Calculated properties

Au2 Ba1 S4 Sn1 [No. 20] by HSE06+SOC -> Seebeck coefficient α at 600 K without doping -100 μV/K
Al2 Mg1 Se4 [No. 166] by HSE06+SOC -> Seebeck coefficient α at 900 K without doping -903 μV/K
Sb2 Sr1 [No. 11] by r2SCAN+SOC (remark: The undoped crystal's own electrons and holes change the coefficient by 10 μV/K or more up to 10¹⁹ per cm³ at 300 K, up to 10²⁰ at 600 K and up to 10²⁰ at 900 K, and the second set's often at heavier doping and lower temperature too. Those values, of which some even have their sign reversed, hang on the gap, and on giving electrons and holes the same relaxation time. r2SCAN usually makes a gap too narrow) -> Seebeck coefficient α at 300 K without doping -4 μV/K
Cu1 K5 Sb2 [No. 166] by r2SCAN+SOC (remark: The undoped crystal's own electrons and holes change the coefficient by 10 μV/K or more up to 10¹⁸ per cm³ at 900 K, and the second set's often at heavier doping and lower temperature too. Those values hang on the gap, and on giving electrons and holes the same relaxation time. r2SCAN usually makes a gap too narrow. HSE06 gives these bands a gap of 1.34 eV) -> Seebeck coefficient α at 600 K without doping -931 μV/K
delta-Sb2Te by r2SCAN+SOC (remark: The undoped crystal's own electrons and holes change the coefficient by 10 μV/K or more up to 10¹⁹ per cm³ at 300 K, up to 10²⁰ at 600 K and up to 10²⁰ at 900 K, and the second set's often at heavier doping and lower temperature too. Those values, of which some even have their sign reversed, hang on the gap, and on giving electrons and holes the same relaxation time. r2SCAN can close a real gap) -> thermopower S (undoped, a direction, 300 K) 51 μV/K, thermopower S (undoped, a direction, 600 K) 15 μV/K, thermopower S (undoped, a direction, 900 K) -11 μV/K, Seebeck tensor component Scc at 900 K without doping -37 μV/K
Cu1 In1 S4 Y2 [No. 63] by HSE06+SOC -> thermopower S (undoped, a direction, 600 K) -416 μV/K, Sb (undoped, 600 K) 319 μV/K, Seebeck tensor component Scc at 600 K without doping 888 μV/K
Lu2 Mo1 O6 [No. 15] by r2SCAN+SOC -> Seebeck coefficient α at 900 K without doping 867 μV/K
ordered W0.5Mo0.5Se1.5S0.5 [No. 187] by r2SCAN+SOC (remark: The undoped crystal's own electrons and holes change the coefficient by 10 μV/K or more up to 10¹⁸ per cm³ at 600 K and up to 10¹⁹ at 900 K, and the second set's often at heavier doping and lower temperature too. Those values, of which some even have their sign reversed, hang on the gap, and on giving electrons and holes the same relaxation time. r2SCAN usually makes a gap too narrow. HSE06 gives these bands a gap of 0.79 eV) -> Seebeck tensor component Scc at 300 K without doping 1267 μV/K, Seebeck tensor component Scc at 600 K without doping 717 μV/K
Bi2Te3-type In2Te3 [No. 166] by HSE06+SOC -> thermopower S (undoped, a direction, 600 K) -8 μV/K, Seebeck tensor component Scc at 300 K without doping 18 μV/K
hexagonal GeSb4Te7 by HSE06+SOC -> thermopower S (undoped, a direction, 300 K) 14 μV/K, thermopower S (undoped, a direction, 600 K) 32 μV/K, thermopower S (undoped, a direction, 900 K) 34 μV/K, Seebeck tensor component Scc at 300 K without doping 150 μV/K, Seebeck tensor component Scc at 600 K without doping 294 μV/K
Ba2 Ca2 S1 Sb2 [No. 139] by HSE06+SOC -> Seebeck coefficient α at 600 K without doping -109 μV/K, Seebeck coefficient α at 900 K without doping -112 μV/K
CuAu-ordered GaAs0.5P0.5 by HSE06+SOC -> thermopower S (undoped, a direction, 900 K) -124 μV/K